[DFT-PBEsol] CsCaAs [P4/nmm, #129]: static dielectric constant = 12.5
[DFT-PBEsol] BaHOBr [P6_3mc, #186]: static dielectric constant = 7.4
[DFT-PBEsol] Mg2Al3GaO8 [Cm]: static dielectric constant = 16.7
[DFT-PBEsol] TiSiO4 [Cmmm, #65] (remark: doubtful): static dielectric constant = 103.3 [observed: Ti0.5Si0.5O2 (alloy): static permittivity = 23 (sol-gel film calcined at 600 C, 0.5 kHz to 13 MHz, approximate)]